DFT results

When hexagonal Y5Ru3 (P6_3/mcm) is calculated with DFT (r2SCAN), the volume per atom is 23.2 Å3/atom.
When double perovskite Ba2CdTeO6 is calculated with hybrid DFT (HSE06), the formation energy per atom is -1.98 eV atom⁻¹.
We ran r²SCAN+D4, averaged at 300 K on orthorhombic BiI2Br (Pnma) and found that its average effective mass of holes is 1.78 m_0.
When tetragonal PdAuAl4 (P4/mmm) is calculated with DFT (r2SCAN), the minimum principal-axis plasma energy ħω_p,min is 7.89 eV, the α_sol (flat surface) is 21 %, the −ε_1/ε_2 at 633 nm is 4.59, the R(633 nm) is 89 % and the luminous transmittance in daylight (10 nm film) is 69 %.
When cubic Li2CuAl (F-43m) is calculated with DFT (PBEsol), the phonon contribution to the resistivity at T = 300 K along the best-conducting axis is 6.20 micro-ohm cm, the ratio of the resistivity along the least conductive direction to that along the most conductive is 1.00, the ρ_ph(77 K) from Ziman's resistivity formula is 0.70 micro-ohm cm, the phonon-limited (1/ρ)(dρ/dT) at T = 300 K is 0.40 % per K, the Drude transport lifetime τ_tr at T = 300 K is 13.1 fs and the ħω_p (PBEsol) is 7.76 eV.
When hexagonal BaPdSb (P6_3/mmc) is calculated with DFT (r2SCAN), the intrinsic resistivity at 300 K is 32.9 micro-ohm cm.
We ran r²SCAN+rVV10 on cubic In2ZrCl6 (Fm-3m) and found that its formation energy per atom is -1.69 eV atom⁻¹.
We ran DFT (r2SCAN) on beta-MgPd3 (Pm-3m) and found that its intrinsic resistivity at 300 K is 8.1 micro-ohm cm.
We ran r²SCAN+rVV10 on KI (Fm-3m) and found that its pressure coefficient of the mean refractive index is 31.30 10⁻³ per GPa, its maximum stress-optic coefficient is 8.36 per TPa, its maximum M_2 (longitudinal acoustic mode) is 18.4 10⁻¹⁵ s³/kg and its Brillouin figure (n⁷p²/ρv)_max is 185.2 10⁻⁹ m² s/kg.
When NbOBrF (Imm2) is calculated with hybrid DFT (HSE06), the calculated smallest direct gap is 1.93 eV.
When orthorhombic KTlCuCl3 (Cmcm) is calculated with the Bethe-Salpeter equation (on r²SCAN's bands), the total oscillator strength of the lowest bright exciton is 0.36 per nm³, the singlet–triplet energy gap ΔE_ST is 220.4 meV, the polarization-maximized oscillator strength of the lowest bright excitonic transition is 1.1 per nm³, the BSE-calculated electron–hole binding energy of the lowest-lying spin-singlet exciton is 0.517 eV and the E(first bright exciton) − E(S_1) is 81 meV.
We ran r²SCAN+rVV10 on NbAg4S2 (P321) and found that its ρ is 8.00 g/cm3, its energy above the lowest-energy combination of other phases is 21 meV atom⁻¹, its cohesive energy per atom is 4.18 eV atom⁻¹ and its density of states at the Fermi level is 0.27 per eV per atom.